At the DFT-r2SCAN level, HfTaN2 (P-6m2) (uniaxially strained by +1.5% along [0001]) shows a V/N of 11.1 A^3/atom. According to RPBE, MgZnTe2 (P3m1) (+3% biaxial strain parallel to (11-20)) has a V/N of 34.4 A^3/atom.